DFT results

compound & space group & system & method & result \\
\hline
cobalt aluminide (CoAl) & R-3m, no. 166 & uniaxial strain ε = +1.5% along [11-20] & DFT-PBEsol & magnetization M 0.3 Bohr magnetons per atom \\
VSnSSe3 & P3m1 & - & rev-vdW-DF2 & N(E) within ~0.2 eV of E$_{F}$ 0.558 states/eV per atom; spin polarisation of the electronic states near the Fermi level 71.03 %; largest on-site spin moment 1.262 Bohr magnetons \\